Calculated properties

clean Ge(001)-(2×1) apart from the reaction site, reaction Si2H5* → SiH2* + SiH3* (decomposition of an adsorbed fragment; the group's SiH3 moves to a surface Ge atom that is three or more bonds from its site, and its Si atom bonds to a surface Ge atom that is two bonds from its site) at the two atoms of one dimer (Ge-Si2H5 and Ge-H), 2.56 nm² slab cell
functional: r²SCAN+rVV10
remark: other bonds change too; the reference surface relaxed to a lower form
TS bond distance Si-Ge, shorter of the two bonds formed in the reaction: 2.52 angstrom
distance between Si and Ge at the transition state, the longer of two bonds the reaction forms: 3.04 angstrom
R(Si-Si) in the transition-state geometry, bond broken: 3.29 angstrom
lower bound on the TS imaginary frequency: 115 cm^-1